Task: estimate the rev-vdW-DF2 result for the dissociation of adsorbed BH3 into adsorbed BH2 and H on O-precovered Mo(110) (10.7 O atoms per nm²) (1.12 nm² cell) (remark: the layer has a lower arrangement that the search missed; the layer rearranges into a higher form than its reference, and a lower one may exist).
Answer: net Bader charge on the adsorbate in the transition state -0.73 e